Calculations on the Br_{Ge} defect in tetragonal ordered Ge₀.₂₅Si₀.₇₅ (P4̄m2, no. 115) (an ordered alloy) with r²SCAN with HSE06 band edges (remark: this method missed its lab check) yield an upper limit of the stable charge-state range of 1 e and a lowest value of q among the stable charge states of 0.00 e.